Calculated properties

formula & space group & functional & worst-axis ρ0λ [×10⁻¹⁶ Ω m²] \\
\hline
Zn5Al3 & Cmmm & DFT (r2SCAN) & 6.88 \\
La₂ScPt₃Ga₄ & P4̄m2, tetragonal & DFT (r2SCAN) & 52.3 \\
Sn₈Bi & I4/mmm, tetragonal & DFT (r2SCAN) & 8.72 \\
MgPd₂CuH & P4/mmm, tetragonal & DFT (r2SCAN) & 29.3 \\